Q: What does ωB97M-V/SMD//B3LYP-D4 give for the first transition state in the aqueous oxidation of the Si-H bond of SiH(GeH3)2-H (a cluster model of SiGe) by H2O2 with HF (3 further explicit waters, etchant at 1 mol/L, its parts already together, multistep oxidation; at this point: Si-O forms and H transfer)?
A: The Wiberg index of the scissile Si–H bond to the leaving group is 0.88, the IAO partial charge of the central Si is 0.57 e, the leaving H atom charge (IAO) is -0.17 e and the WBI of the forming Si–O bond is 0.36.